ωB97M-V/SMD//B3LYP-D4 with 12 explicit outer waters and a learned potential's vibrations gives the aqueous conversion of [Hf(C3H6NO3)(OH)3(H2O)] (octahedral, singlet, ligand bound by 1 alcohol O and 1 carboxyl O, protonated at amine N) to [Hf(C3H5NO3)(OH)2(H2O)2] (capped octahedral, singlet, ligand bound by 1 alcohol O, 1 amine N and 1 carboxyl O) (balanced by liquid water; ligand, in any protonation state: L-serinate) (remark: not checked against measurements; unsure by about 10 kJ/mol) a standard free energy change ΔG° at 25 °C of 5.0 kJ/mol.
r²SCAN-D4/SMD//B3LYP-D4 with no outer waters gives the aqueous conversion of [In(H3SiO4)2(H2O)5]⁺ (pentagonal bipyramidal, singlet, ligand bound by 2 O, protonated at O ×6) to [In(H3SiO4)2(H2O)4]⁺ (octahedral, singlet, ligand bound by 2 O, protonated at O ×6) (balanced by liquid water; ligand, in any protonation state: silicate) (remark: not checked against measurements) a standard free energy change ΔG° at 25 °C of -19.5 kJ/mol.
LC-ωPBE-D3(BJ)/SMD//B3LYP-D4 with no outer waters gives the aqueous conversion of [Ce(C3H5O3)(H2O)7]²⁺ (tricapped trigonal prismatic, doublet, ligand bound by 1 alcohol OH and 1 carboxyl O, protonated at coordinated alcohol O) to [Ce(C3H5O3)(H2O)8]²⁺ (capped square antiprismatic, doublet, ligand bound by 1 carboxyl O, protonated at alcohol O) (balanced by liquid water; ligand, in any protonation state: L-lactate) (remark: not checked against measurements) a standard free energy change ΔG° at 25 °C of 13.4 kJ/mol.
LC-ωPBE-D3(BJ)/SMD//B3LYP-D4 with no outer waters gives the aqueous conversion of [Mn(C3H2O4)(H2O)4]⁺ (octahedral, quintet, ligand bound by 2 carboxyl O) to [Mn(C3H3O4)(OH)(H2O)4]⁺ (octahedral, quintet, ligand bound by 1 carboxyl O, protonated at carboxyl O) (balanced by liquid water; ligand, in any protonation state: malonate) (remark: not checked against measurements) a standard free energy change ΔG° at 25 °C of 29.6 kJ/mol.
r²SCAN-D4/SMD//B3LYP-D4 with no outer waters predicts that the aqueous conversion of [MoO2(C3H2O4)(C3H3O4)(H2O)]⁻ (distorted octahedral, singlet, ligand bound by 3 carboxyl O, protonated at carboxyl O) to [MoO2(C3H2O4)(C3H3O4)]⁻ (octahedral, singlet, ligand bound by 4 carboxyl O, protonated at carboxyl O) (balanced by liquid water; ligand, in any protonation state: malonate) (remark: not checked against measurements) has a standard free energy change ΔG° at 25 °C of -1.0 kJ/mol.
ωB97M-V/SMD//B3LYP-D4 with 12 explicit outer waters and a learned potential's vibrations gives the aqueous conversion of [Fe(C2H7NO)(OH)(H2O)2]⁺ (trigonal bipyramidal, quintet, ligand bound by 1 alcohol OH and 1 amine N, protonated at coordinated alcohol O) to [Fe(C2H7NO)(OH)(H2O)4]⁺ (octahedral, quintet, ligand bound by 1 amine N, protonated at alcohol O) (balanced by liquid water; ligand, in any protonation state: ethanolamine) (remark: not checked against measurements; unsure by about 10 kJ/mol) a standard free energy change ΔG° at 25 °C of 13.0 kJ/mol.
ωB97M-V/SMD//B3LYP-D4 with no outer waters gives the aqueous conversion of [Cr(C2H8NO)(OH)(H2O)4]³⁺ (octahedral, quartet, ligand bound by 1 alcohol OH, protonated at amine N and coordinated alcohol O) to [Cr(C2H7NO)(H2O)4]³⁺ (octahedral, quartet, ligand bound by 1 alcohol OH and 1 amine N, protonated at coordinated alcohol O) (balanced by liquid water; ligand, in any protonation state: ethanolamine) (remark: not checked against measurements) a standard free energy change ΔG° at 25 °C of -0.5 kJ/mol.
r²SCAN-D4/SMD//B3LYP-D4 with no outer waters predicts that the aqueous conversion of [Hf(C3H6NO3)(OH)3(H2O)] (distorted octahedral, singlet, ligand bound by 1 alcohol O and 1 carboxyl O, protonated at amine N) to [Hf(C3H5NO3)(OH)2(H2O)2] (capped octahedral, singlet, ligand bound by 1 alcohol O, 1 amine N and 1 carboxyl O) (balanced by liquid water; ligand, in any protonation state: L-serinate) (remark: not checked against measurements) has a standard free energy change ΔG° at 25 °C of -3.6 kJ/mol.
PBE0-D3(BJ)/SMD//B3LYP-D4 with no outer waters gives the aqueous conversion of [Hf(C4H6NO4)(OH)3(H2O)2] (distorted octahedral, singlet, ligand bound by 1 carboxyl O, protonated at amine N) to [Hf(C4H5NO4)(OH)2(H2O)] (octahedral, singlet, ligand bound by 1 amine N and 2 carboxyl O) (balanced by liquid water; ligand, in any protonation state: L-aspartate) (remark: not checked against measurements) a standard free energy change ΔG° at 25 °C of -7.6 kJ/mol.
PBE0-D3(BJ)/SMD//B3LYP-D4 with no outer waters predicts that the aqueous conversion of [VO(SO4)(H2O)4] (distorted octahedral, doublet, ligand bound by 1 sulfuryl O) to [VO(SO4)(H2O)2] (square pyramidal, doublet, ligand bound by 2 sulfuryl O) (balanced by liquid water; ligand, in any protonation state: sulfate) (remark: not checked against measurements) has a standard free energy change ΔG° at 25 °C of -2.2 kJ/mol.
r²SCAN-D4/SMD//B3LYP-D4 with no outer waters predicts that the aqueous conversion of [Cd(HSO4)(H2O)5]⁺ (octahedral, singlet, ligand bound by 1 sulfuryl O, protonated at sulfuryl O) to [Cd(HSO4)(H2O)6]⁺ (capped octahedral, singlet, ligand bound by 1 sulfuryl O, protonated at sulfuryl O) (balanced by liquid water; ligand, in any protonation state: sulfate) (remark: not checked against measurements) has a standard free energy change ΔG° at 25 °C of 5.2 kJ/mol.
LC-ωPBE-D3(BJ)/SMD//B3LYP-D4 with no outer waters predicts that the aqueous conversion of [Cr(C2H6NO)(H2O)4]²⁺ (octahedral, quartet, ligand bound by 1 alcohol O and 1 amine N) to [Cr(C2H7NO)(OH)(H2O)4]²⁺ (octahedral, quartet, ligand bound by 1 alcohol O, protonated at amine N) (balanced by liquid water; ligand, in any protonation state: ethanolamine) (remark: not checked against measurements) has a standard free energy change ΔG° at 25 °C of 17.2 kJ/mol.
PBE0-D3(BJ)/SMD//B3LYP-D4 with no outer waters gives the aqueous conversion of [Ce(C2O4)(OH)(H2O)5]⁺ (square antiprismatic, singlet, ligand bound by 2 carboxyl O) to [Ce(C2O4)(OH)(H2O)4]⁺ (pentagonal bipyramidal, singlet, ligand bound by 2 carboxyl O) (balanced by liquid water; ligand, in any protonation state: oxalate) (remark: not checked against measurements) a standard free energy change ΔG° at 25 °C of -9.9 kJ/mol.
ωB97M-V/SMD//B3LYP-D4 with 12 explicit outer waters and a learned potential's vibrations gives the aqueous conversion of [Mn(C6H5O7)(OH)(H2O)4]²⁻ (octahedral, sextet, ligand bound by 1 carboxyl O, protonated at alcohol O) to [Mn(C6H5O7)(OH)(H2O)]²⁻ (trigonal bipyramidal, sextet, ligand bound by 1 alcohol OH and 2 carboxyl O, protonated at coordinated alcohol O) (balanced by liquid water; ligand, in any protonation state: citrate) (remark: not checked against measurements; unsure by about 10 kJ/mol) a standard free energy change ΔG° at 25 °C of 4.0 kJ/mol.
r²SCAN-D4/SMD//B3LYP-D4 with no outer waters gives the aqueous conversion of [Sb(H3SiO4)(OH)2] (trigonal pyramidal, singlet, ligand bound by 1 O, protonated at O ×3) to [Sb(H3SiO4)(OH)2(H2O)] (seesaw, singlet, ligand bound by 1 O, protonated at O ×3) (balanced by liquid water; ligand, in any protonation state: silicate) (remark: not checked against measurements) a standard free energy change ΔG° at 25 °C of 8.3 kJ/mol.
r²SCAN-D4/SMD//B3LYP-D4 with no outer waters predicts that the aqueous conversion of [Y(C2H3O2)(OH)(H2O)5]⁺ (distorted dodecahedral, singlet, ligand bound by 2 carboxyl O) to [Y(C2H3O2)(OH)(H2O)4]⁺ (pentagonal bipyramidal, singlet, ligand bound by 2 carboxyl O) (balanced by liquid water; ligand, in any protonation state: acetate) (remark: not checked against measurements) has a standard free energy change ΔG° at 25 °C of -3.8 kJ/mol.
PBE0-D3(BJ)/SMD//B3LYP-D4 with no outer waters predicts that the aqueous conversion of [Zr(C2H3O2)(OH)(H2O)5]²⁺ (dodecahedral, singlet, ligand bound by 2 carboxyl O) to [Zr(C2H3O2)(OH)(H2O)6]²⁺ (dodecahedral, singlet, ligand bound by 1 carboxyl O) (balanced by liquid water; ligand, in any protonation state: acetate) (remark: not checked against measurements) has a standard free energy change ΔG° at 25 °C of 18.1 kJ/mol.
r²SCAN-D4/SMD//B3LYP-D4 with no outer waters gives the aqueous conversion of [Bi(C2HO4)(H2O)6]²⁺ (dodecahedral, singlet, ligand bound by 2 carboxyl O, protonated at carboxyl O) to [Bi(C2HO4)(H2O)5]²⁺ (pentagonal bipyramidal, singlet, ligand bound by 2 carboxyl O, protonated at carboxyl O) (balanced by liquid water; ligand, in any protonation state: oxalate) (remark: not checked against measurements) a standard free energy change ΔG° at 25 °C of 9.1 kJ/mol.
PBE0-D3(BJ)/SMD//B3LYP-D4 with no outer waters gives the aqueous conversion of [Rh(C3H2O4)(H2O)4]⁺ (octahedral, singlet, ligand bound by 2 carboxyl O) to [Rh(C3H3O4)(OH)(H2O)4]⁺ (octahedral, singlet, ligand bound by 1 carboxyl O, protonated at carboxyl O) (balanced by liquid water; ligand, in any protonation state: malonate) (remark: not checked against measurements) a standard free energy change ΔG° at 25 °C of 24.2 kJ/mol.
r²SCAN-D4/SMD//B3LYP-D4 with no outer waters predicts that the aqueous conversion of [Sn(SO4)2]²⁻ (distorted pyramidal, with the ion at the apex, singlet, ligand bound by 4 sulfuryl O) to [Sn(SO4)2(H2O)2]²⁻ (seesaw, singlet, ligand bound by 2 sulfuryl O) (balanced by liquid water; ligand, in any protonation state: sulfate) (remark: not checked against measurements) has a standard free energy change ΔG° at 25 °C of -10.6 kJ/mol.
LC-ωPBE-D3(BJ)/SMD//B3LYP-D4 with no outer waters predicts that the aqueous conversion of [Ba(C2H3O2)(H2O)8]⁺ (tricapped trigonal prismatic, singlet, ligand bound by 1 carboxyl O) to [Ba(C2H3O2)(H2O)7]⁺ (tricapped trigonal prismatic, singlet, ligand bound by 2 carboxyl O) (balanced by liquid water; ligand, in any protonation state: acetate) (remark: not checked against measurements) has a standard free energy change ΔG° at 25 °C of -9.3 kJ/mol.
ωB97M-V/SMD//B3LYP-D4 with no outer waters gives the aqueous conversion of [Ce(C6H5O7)(H2O)5]⁺ (dodecahedral, singlet, ligand bound by 1 alcohol O and 2 carboxyl O, protonated at carboxyl O) to [Ce(C6H6O7)(OH)(H2O)3]⁺ (pentagonal bipyramidal, singlet, ligand bound by 1 alcohol O and 2 carboxyl O, protonated at carboxyl O ×2) (balanced by liquid water; ligand, in any protonation state: citrate) (remark: not checked against measurements) a standard free energy change ΔG° at 25 °C of 9.2 kJ/mol.
PBE0-D3(BJ)/SMD//B3LYP-D4 with no outer waters predicts that the aqueous conversion of [Y(C2H7O7P2)(H2O)6]²⁺ (square antiprismatic, singlet, ligand bound by 2 phosphoryl O, protonated at alcohol O and phosphoryl O ×3) to [Y(C2H7O7P2)(H2O)7]²⁺ (dodecahedral, singlet, ligand bound by 1 phosphoryl O, protonated at alcohol O and phosphoryl O ×3) (balanced by liquid water; ligand, in any protonation state: 1-hydroxyethane-1,1-diphosphonate) (remark: not checked against measurements) has a standard free energy change ΔG° at 25 °C of 2.9 kJ/mol.
LC-ωPBE-D3(BJ)/SMD//B3LYP-D4 with no outer waters gives the aqueous conversion of [Ti(C2O4)2(OH)(H2O)]⁻ (distorted octahedral, singlet, ligand bound by 4 carboxyl O) to [Ti(C2O4)2(OH)(H2O)2]⁻ (pentagonal bipyramidal, singlet, ligand bound by 4 carboxyl O) (balanced by liquid water; ligand, in any protonation state: oxalate) (remark: not checked against measurements) a standard free energy change ΔG° at 25 °C of 28.0 kJ/mol.
ωB97M-V/SMD//B3LYP-D4 with 12 explicit outer waters and a learned potential's vibrations predicts that the aqueous conversion of [HfF4(H2O)4] (dodecahedral, singlet) to [HfF4(H2O)2] (octahedral, singlet) (balanced by liquid water) (remark: not checked against measurements; unsure by about 10 kJ/mol) has a standard free energy change ΔG° at 25 °C of 8.0 kJ/mol.
LC-ωPBE-D3(BJ)/SMD//B3LYP-D4 with no outer waters gives the aqueous conversion of [Zn(NO3)3(H2O)3]⁻ (octahedral, singlet, ligand bound by 3 O) to [Zn(NO3)3(H2O)2]⁻ (octahedral, singlet, ligand bound by 4 O) (balanced by liquid water; ligand, in any protonation state: nitrate) (remark: not checked against measurements) a standard free energy change ΔG° at 25 °C of -5.8 kJ/mol.
r²SCAN-D4/SMD//B3LYP-D4 with no outer waters predicts that the aqueous conversion of [TeF2(OH)3]⁻ (distorted square pyramidal, singlet) to [TeOF2(OH)]⁻ (seesaw, singlet) (balanced by liquid water) (remark: not checked against measurements) has a standard free energy change ΔG° at 25 °C of -16.4 kJ/mol.
r²SCAN-D4/SMD//B3LYP-D4 with no outer waters gives the aqueous conversion of [Ga(NO3)3(H2O)3] (octahedral, singlet, ligand bound by 3 O) to [Ga(NO3)3(H2O)2] (octahedral, singlet, ligand bound by 4 O) (balanced by liquid water; ligand, in any protonation state: nitrate) (remark: not checked against measurements) a standard free energy change ΔG° at 25 °C of 8.7 kJ/mol.
r²SCAN-D4/SMD//B3LYP-D4 with no outer waters gives the aqueous conversion of [In(C3H7NO2)(OH)(H2O)4]²⁺ (octahedral, singlet, ligand bound by 1 carboxyl O, protonated at amine N) to [In(C3H7NO2)(OH)(H2O)5]²⁺ (pentagonal bipyramidal, singlet, ligand bound by 1 carboxyl O, protonated at amine N) (balanced by liquid water; ligand, in any protonation state: L-alaninate) (remark: not checked against measurements) a standard free energy change ΔG° at 25 °C of 19.7 kJ/mol.
PBE0-D3(BJ)/SMD//B3LYP-D4 with no outer waters gives the aqueous conversion of [TiO(C3H3O4)(H2O)3]⁺ (distorted octahedral, singlet, ligand bound by 2 carboxyl O, protonated at carboxyl O) to [Ti(C3H2O4)(OH)(H2O)3]⁺ (octahedral, singlet, ligand bound by 2 carboxyl O) (balanced by liquid water; ligand, in any protonation state: malonate) (remark: not checked against measurements) a standard free energy change ΔG° at 25 °C of 0.8 kJ/mol.
ωB97M-V/SMD//B3LYP-D4 with no outer waters gives the aqueous conversion of [Ce(NCS)(H2O)7]²⁺ (dodecahedral, doublet, ligand bound by 1 N) to [Ce(NCS)(H2O)8]²⁺ (capped square antiprismatic, doublet, ligand bound by 1 N) (balanced by liquid water; ligand, in any protonation state: thiocyanate) (remark: not checked against measurements) a standard free energy change ΔG° at 25 °C of 0.2 kJ/mol.
r²SCAN-D4/SMD//B3LYP-D4 with no outer waters predicts that the aqueous conversion of [Ni(C2H3O2)3(H2O)3]⁻ (octahedral, triplet, ligand bound by 3 carboxyl O) to [Ni(C2H3O2)3(H2O)]⁻ (octahedral, triplet, ligand bound by 5 carboxyl O) (balanced by liquid water; ligand, in any protonation state: acetate) (remark: not checked against measurements) has a standard free energy change ΔG° at 25 °C of -2.6 kJ/mol.